Simulation summary

Q: What does PBEsol give for Cs6CdZnCl10 [I-42m]?
A: The enthalpy of formation is -1.77 eV atom⁻¹.

Q: What does SevenNet-l3i5 (machine-learned potential) give for the barium strontium copper oxide BaSrCuO3 [C2/m] (C2/m order with 44% unlike pairs)?
A: The enthalpy of formation is -2.01 eV atom⁻¹.

Q: What does GW (G0W0@PBE) give for wurtzite AlAs?
A: The calculated minimum direct energy gap is 2.586 eV.
In experiments on AlAs (F-43m), the smallest direct gap is 3.0 eV (298 K).

Task: estimate the PBE+D3(BJ) result for Ba6N2PSb [P4/mmm] (remark: doubtful: it includes the strain energy of another functional's geometry).
Answer: enthalpy of formation -0.78 eV atom⁻¹